First-principles data

We ran optB88-vdW on Ni6In2C in Fm-3m and found that its near-Fermi-level density of states (DOS, window half-width ≈ 0.4 eV) is 0.523 states/eV per atom.
We ran rVV10 on a neutral Ti_Hf center in HfTiS2Se2 in C2/m (supercell of 36 atoms) and found that its near-Fermi-level density of states (DOS, window half-width ≈ 0.4 eV) is 0.254 states/eV per atom.